DFT results

With r²SCAN with half a core hole, we obtain for an O atom (neighbours Ga at 1.82 Å (which has 4 O), Ga at 1.90 Å (4 O), In at 2.14 Å (5 O)) in a-In-Ga-O (cation ratio In:Ga = 1:5) (pristine structure from quench run 8, 1 eV line broadening, absolute energy scale set by the measured peak of ZnO) (remark: such values missed their lab check; a learned potential made the glass) a photon energy at which the O K-edge absorption cross section first reaches 0.25 Mb of 532.40 eV, an O K-edge XAS centroid (528–548 eV) of 539.29 eV, an O K-edge XANES peak energy (peak 1 of 3) of 534.5 eV, an E_peak (O K-edge XAS, 2nd of 3 peaks) of 538.4 eV and a position of the 3rd of 3 oxygen K-edge X-ray absorption peaks of 546.9 eV.
With r²SCAN with half a core hole, we obtain for an O atom (neighbours Zn at 1.88 Å (which has 3 O), Ga at 1.90 Å (4 O), Zn at 1.99 Å (4 O), In at 2.21 Å (6 O)) in low-density non-crystalline InGaZnO₄ (mass density 5.53 g/cm³) (pristine structure from quench run 5, 1 eV line broadening, absolute energy scale set by the measured peak of ZnO) (remark: such values missed their lab check; a learned potential made the glass) a photon energy at which the O K-edge absorption cross section first reaches 0.25 Mb of 532.44 eV, an O K-edge XAS centroid (528–548 eV) of 539.14 eV, an O K-edge XANES peak energy (peak 1 of 4) of 535.1 eV, an E_peak (O K-edge XAS, 2nd of 4 peaks) of 538.3 eV, a position of the 3rd of 4 oxygen K-edge X-ray absorption peaks of 540.7 eV and an E_peak (O K-edge XAS, peak 4 of 4) of 545.5 eV.